crystal  system  method  remark  result
α-quartz SiO2(0001) surface with 9.7 geminal OH groups per nm²  etch step (*O)2SiF(OH) + HF(g) + NH3(g) → (*O)2SiF2 + H2O(g) + NH3(g) (HF replacing OH, with NH3 as the proton's relay), simulation box with 1.44 nm² in-plane area  RPBE//r2SCAN+rVV10  not checked against measurements; a lower adsorbed state, with the proton already passed, may exist; a proton is already shared or passed in the adsorbed state  co-adsorption energy of the two reactant molecules (negative if bound) -0.60 eV
mono-H-terminated Si(111), one H per top-layer Si  etch step (*Si)SiF3 + HF(g) + NH3(g) → *SiH + NH3(g) + SiF4(g) (HF breaking the last Si-Si back bond, with NH3 as the proton's relay; once the site has reacted with 2 HF), periodic surface cell, 1.15 nm² in area  r2SCAN+rVV10  not checked against measurements  co-adsorption energy of both molecules before reaction (negative if bound) -0.95 eV; ΔE (separated reactants → separated products) -1.73 eV; E(adsorbed products) − E(separated reactants) -2.16 eV; energy to desorb both gaseous products 0.43 eV